Calculated properties

glassy SiO2 of low density, one N2 molecule, bottleneck of one cell, d(center–nearest atom) = 2.89 Å in the unperturbed host, guest–host d_min = 2.94 Å for N···O by rev-vdW-DF2 on r2SCAN+rVV10 geometries (remark: not checked against measurements; the glass is a bond-switching model; the top is approximate, as no saddle converged) → barrier to permeation (highest point of the easiest path through the glass, relative to the free gas) -0.09 eV, barrier to diffusion (highest point of the easiest path through the glass, relative to the lowest site) 0.15 eV